| Formula | Symmetry | Theory | Remark | Result |
|---|---|---|---|---|
| Cu3Al4ZrO12 | Im-3, No. 204 | r²SCAN | the magnetic order is undecided | maximum on-site magnetic moment 0.24 Bohr magnetons; volume magnetization μ0M 0.07 T; unsigned degree of spin polarisation at EF 100 %; FM stabilisation energy against the most favourable competing order 1 meV per magnetic atom |
| SeOBr2 | Cm | r²SCAN+D4 | - | cell volume per atom 32.8 Å3/atom |
| Ce3Co3As4 | I-43d, No. 220 | GGA-PBE | - | ρ_calc 8.06 g/cm3; energy relative to the most stable decomposition products 113 meV atom⁻¹; E_coh per atom 4.85 eV/atom; DOS at EF 1.73 per eV per atom |
| BaZn2Al2 | I4/mmm, No. 139 | r²SCAN | - | ρ_calc 4.82 g/cm3; energy relative to the most stable decomposition products 0 meV atom⁻¹; E_coh per atom 2.71 eV/atom; DOS at EF 0.39 per eV per atom |